Calculated properties

With DFT (r2SCAN), we obtain for Pb on Nb's site in ferroelectric LiNbO3 (R3c) a distance from the Pb atom to its nearest neighbour, O (charge +1) of 2.06 Å, a displacement of the Pb atom from the lattice site (charge +1) of 0.10 Å, a distance from the Pb atom to its nearest neighbour, O (charge -1) of 2.08 Å, a displacement of the Pb atom from the lattice site (charge -1) of 0.01 Å, a distance from the Pb atom to its nearest neighbour, O (charge -3) of 2.28 Å and a displacement of the Pb atom from the lattice site (charge -3) of 0.16 Å.